Simulation summary

| Crystal | Space group | Case | Functional | Remark | Result |
|---|---|---|---|---|---|
| ferroelectric LiNbO3 | #161 | Mn_{Li} | HSE | a less sure level; less sure for a partly filled d or f shell; the host's gap is unsure; this method missed its lab check | (3+/2+) charge transition level above the VBM 2.17 eV; (3+/2+) charge transition level below the CBM 2.96 eV; (2+/1+) charge transition level above the VBM 2.66 eV; (2+/1+) charge transition level below the CBM 2.47 eV; (1+/0) charge transition level above the VBM 4.65 eV; (1+/0) charge transition level below the CBM 0.48 eV |
| MgZnSe2 | P-4m2 | Ru on Mg's site, an ordered alloy | DD-RSH-CAM | less sure for a partly filled d or f shell | (2+/1+) charge transition level above the VBM 0.53 eV; (2+/1+) charge transition level below the CBM 3.22 eV; (1+/0) charge transition level above the VBM 1.06 eV; (1+/0) charge transition level below the CBM 2.69 eV; (0/1−) charge transition level above the VBM 2.81 eV; (0/1−) charge transition level below the CBM 0.94 eV |